Calculations on SC16 GaAs (Pa-3) (+0.8% biaxial strain in the (001) plane) with bond-order (force field) yield a strain energy per atom of -0.391 meV per atom and an average in-plane stress (tensile positive) of 1.125 GPa. Calculations on Ba2Zn2GeSn (P-6m2) (-3% uniaxial strain along [0001]) with SevenNet-l3i5 (machine-learned potential) yield a strain energy per atom of 2.289 meV per atom and a σ (uniaxial, tension positive) of -0.799 GPa. With EAM (force field), we obtain for TiCu2Al (P63/mmc, #194) (+1.5% biaxial strain in the (0001) plane, other dimensions held) a strain energy per atom of 4.278 meV per atom and an average in-plane stress (tensile positive) of 2.867 GPa. With PET-OMat-S (machine-learned potential), we obtain for Ca2H3Br (P-3m1, #164) (+1.6% uniaxial strain along [0001], other dimensions held) a strain energy per atom of 1.058 meV per atom and a σ (uniaxial, tension positive) of 1.413 GPa. Calculations on C3Si (Pmma) (+4.5% biaxial strain in the (001) plane) with rSCAN yield a strain energy per atom of 55.93 meV per atom and an average in-plane stress (tensile positive) of 24.25 GPa. Calculations on Bi2SbS2 (C2/m, #12) (+4.5% biaxial strain in the (001) plane, other dimensions held) with DFT-PBEsol yield a strain energy per atom of 20.36 meV per atom and an average in-plane stress (tensile positive) of 2.583 GPa. With MACE-MPA-0 (machine-learned potential), we obtain for Pd6Cu2B (Fm-3m) (+1% biaxial strain in the (001) plane) a strain energy per atom of 1.321 meV per atom and an average in-plane stress (tensile positive) of 1.442 GPa. With PET-MAD-S 1.6 (machine-learned potential), we obtain for NaFeAlH6 (P312) (-1.5% biaxial strain in the (0001) plane) a strain energy per atom of 2.349 meV per atom and an average in-plane stress (tensile positive) of -2.875 GPa. With PET-OMat-S (machine-learned potential), we obtain for Ti3TaCo4Al4 (Pmm2) (+0.5% biaxial strain in the (001) plane) a strain energy per atom of 0.306 meV per atom and an average in-plane stress (tensile positive) of 0.752 GPa. With PET-OMat-S (machine-learned potential), we obtain for epsilon-Ti2N (-3% uniaxial strain along [001]) a strain energy per atom of 12.20 meV per atom and a σ (uniaxial, tension positive) of -10.76 GPa. With DFT-PBEsol, we obtain for Y6ScGaN8 (P2/m, #10) (+1.5% biaxial strain in the (001) plane) a strain energy per atom of 6.838 meV per atom and an average in-plane stress (tensile positive) of 5.483 GPa. Calculations on HfO2 (Pmn21, #31) (+3.38% shear strain between [100] and [010]) with DFT (LDA) yield a strain energy per atom of 3.985 meV per atom and a shear component of the stress tensor of 3.529 GPa. With MACE-MPA-0 (machine-learned potential), we obtain for ErTiSi (P4/nmm, #129) (+2.4% biaxial strain in the (110) plane, other dimensions held) a strain energy per atom of 17.89 meV per atom and an average in-plane stress (tensile positive) of 5.540 GPa. Calculations on Mo3GeSi5 (I4mm, #107) (+1% biaxial strain in the (110) plane) with PET-OMAD-S (machine-learned potential) yield a strain energy per atom of 4.038 meV per atom and an average in-plane stress (tensile positive) of 4.637 GPa. With PET-MAD-S 1.6 (machine-learned potential), we obtain for TlAlPo2 (I4/mcm, #140) (+4.5% biaxial strain in the (001) plane, other dimensions held) a strain energy per atom of 19.11 meV per atom and an average in-plane stress (tensile positive) of 1.831 GPa. With DFT-r2SCAN, we obtain for Cd3Hg2S3Te2 (I-4m2) (+2.4% uniaxial strain along [001], other dimensions held) a strain energy per atom of 2.666 meV per atom and a σ (uniaxial, tension positive) of 1.371 GPa.